Computed values

formula, case, functional, remark, density of states at the Fermi level in cation plane 1 [per eV per cation], density of states at the Fermi level in cation plane 2 [per eV per cation], density of states at the Fermi level in cation plane 3 [per eV per cation], density of states at the Fermi level in cation plane 4 [per eV per cation], density of states at the Fermi level in cation plane 5 [per eV per cation], density of states at the Fermi level in cation plane 6 [per eV per cation]
(001)-oriented polar orthorhombic Hf0.5Zr0.5O2 (space group Pca2_1) between short-circuited oxygen-terminated RuO2(100) electrodes, "8 cation planes thick, ordered alloy, rutile RuO2 strained to fit the film, abrupt single-domain model, polarization counted from cubic fluorite, with 1/2 N added for each outermost cation at its top interface, polarized toward the top interface, planes counted from the interface that the polarization points away from", r²SCAN+rVV10, not checked against measurements, 0.052, 0.0033, 0.00044, 3.3e-05, 1.8e-05, 0.00016